{"formula": "gas-phase dissociative electron attachment e⁻ + Hf(NiPr2)(OMe)3 → Hf(OMe)3 + NiPr2⁻", "xc": "B2GP-PLYP-D3(BJ)//ωB97X-D3(BJ)", "remark": "not checked against measurements", "0 K thermochemical threshold energy [eV]": 3.35}
{"formula": "otherwise H-covered Ge(001)-2×1", "case": "reaction F* + H* → HF(g) (recombinative desorption) at facing atoms of two dimer rows (Ge-F and Ge-H), 2.56 nm² cell", "xc": "transition-state theory on r²SCAN+rVV10", "remark": "this method missed its lab check on barriers; a state with two lone dangling bonds may have a lower, spin-polarized form", "log10 of the rate constant in s⁻¹ at 300 °C": -5.2, "log10 of the rate constant in s⁻¹ at 400 °C": -2.5, "log10 of the rate constant in s⁻¹ at 500 °C": -0.4}
{"formula": "β-ZrF₄(100) with one added ZrF₄ unit", "case": "reaction Zr(OiPr)3* + F* + iPrOH(g) → Zr(OiPr)4* + HF(g) at the added Zr atom (originally bonded to 6 F), cell area 1.54 nm²", "xc": "ωB97M-V//r²SCAN+rVV10", "remark": "not checked against measurements; a state may be metastable", "reaction energy for uptake of the ligand [eV]": -0.02}
{"formula": "cadmium telluride", "sg": "F4̄3m", "case": "tensile loading in the [221] direction, uniaxial stress state", "xc": "r2SCAN meta-GGA", "dilatation at 15% applied strain in tension [%]": 3.7, "dilatation at 17.5% applied strain in tension [%]": 3.6, "dilatation at 20% applied strain in tension [%]": 2.4, "dilatation at 22.5% applied strain in tension [%]": 0.7, "dilatation at 25% applied strain in tension [%]": -1.9}
{"formula": "gas-phase dissociative electron attachment e⁻ + SeH(NHtBu) → Se(NHtBu)⁻ + H", "xc": "B2GP-PLYP-D3(BJ)//ωB97X-D3(BJ)", "remark": "not checked against measurements", "0 K thermochemical threshold energy [eV]": 1.30}
{"formula": "Al", "sg": "Fm-3m", "case": "randomly placed Ar atoms on Al sites, 2.9 per 100 lattice sites", "xc": "DFT (PBEsol)", "remark": "many defects may have changed form on relaxing", "typical Ar–Ar NN distance [Å]": 4.44, "typical separation of Ar from its nearest Al neighbour [Å]": 2.93, "typical Al–Al NN distance [Å]": 2.78}
{"formula": "clean W(110)", "case": "surface W atom (bonded to 10 W, and to O and Cu of the adsorbate; level with the adsorbate-free surface's top heavy atom) beside the adsorbed product of the step Cu(acac)2 → Cu(acac)* + acac*, areal coverage of 0.88 per square nanometer", "xc": "r²SCAN ΔSCF on r²SCAN+rVV10 geometries", "remark": "its lab check passed, but had no case like this; the product may have lower forms", "W 4f7/2 core-level binding energy relative to E_F (calibrated against one experimental peak) [eV]": 31.33, "W 4f7/2 CLS relative to the substrate component [eV]": -0.06, "ΔBE_initial(W 4f7/2) vs. substrate peak [eV]": 0.03, "W 4f7/2 XPS shift due to final-state effects, measured from the substrate's own peak [eV]": -0.09}
{"formula": "polar orthorhombic hafnium oxide", "sg": "Pca2₁", "case": "(La_Hf + Hᵢ) complex, q = +1, S = 1/2, approximately C1 symmetry", "xc": "PBEsol on HSE06 geometries", "remark": "a lower, rearranged state exists; the electron may be partly the host's own", "total spin population on the H atoms [electrons]": 0.00, "total spin population on the Hf atoms [electrons]": -0.01, "total spin population on the La atoms [electrons]": 0.04, "total spin population on the O atoms [electrons]": 0.98}
{"formula": "a single Na adatom on monolayer 1T-PtSe2", "xc": "rev-vdW-DF2", "remark": "the same calculation in r2SCAN+rVV10 missed its lab check on metal adatoms", "E_ad, free-atom reference (negative for exothermic adsorption) [eV]": -1.635}
{"formula": "Ni replacing Sc at the coincidence interface between Al₃Sc(111) and Ti(0001)", "case": "in place of scandium at 3.1 Å from the interface, solute coverage of one atom per 0.87 nm², 1 surface cells matched to 4, twisted by 0°, titanium under -1.6% and -1.6% strain", "xc": "r2SCAN meta-GGA", "remark": "not checked against measurements; an idealized interface, with no sites tried inside the Ti", "segregation energy from substitutional solution in the Al₃Sc bulk (negative when the solute is bound) [eV]": 0.05}
{"formula": "(Y, V) co-doped monoclinic ZrO₂ (P21/c) with 9.38% Y and 9.38% V on the cation sites", "case": "0 GPa, Zr₂₆Y₃V₃O₆₄ quasirandom supercell, single configuration", "xc": "HSE06 on r²SCAN+rVV10 geometries", "remark": "not checked against measurements", "computed bandgap (counting any defect levels) [eV]": 3.49}
{"formula": "amorphous In-Ga-Zn oxide (In:Ga:Zn = 1:2:1)", "case": "Ga atom (bonded to 4 O; 3.49 Å from the defect) at an O vacancy holding one H (charge -1; as H on metal; the missing O was bonded to 1 In, 1 Ga and 1 Zn; nearest metals Ga at 1.8 Å, Zn at 2.1 Å, In at 2.6 Å, Zn at 3.0 Å and Ga at 3.2 Å)", "xc": "r2SCAN meta-GGA", "remark": "not checked against measurements; a learned potential made the glass; it may ionize in a larger cell; metals trap two of the electrons, and in HSE06 such forms are almost never as stable as charge +1; without the cell's charged background, about 0.2 eV higher per unit of positive charge; with the core hole its sign may differ", "initial-state Ga 1s core-level shift (CLS) from the mean Ga binding energy in the defect-free film [eV]": -0.18, "initial-state contribution to the Ga 1s binding energy shift, referenced to the same atom with no defect present [eV]": -0.01}